Simulation summary

## low-density amorphous structure of InGaZnO4 at 4.75 grams per cubic centimetre, Zn atom (bonded to 4 O; 2.81 Å from the defect) at an O vacancy holding two H (charge 0; as two H on metals; the missing O was bonded to 1 Ga and 2 Zn; nearest metals Ga at 1.8 Å, Zn at 2.0 Å, Zn at 2.8 Å, In at 2.9 Å and Ga at 3.7 Å)
HSE06 on r²SCAN geometries results
remark: such values missed their lab check; a learned potential made the glass
quadrupole coupling C_Q of ⁶⁷Zn: 27.3 MHz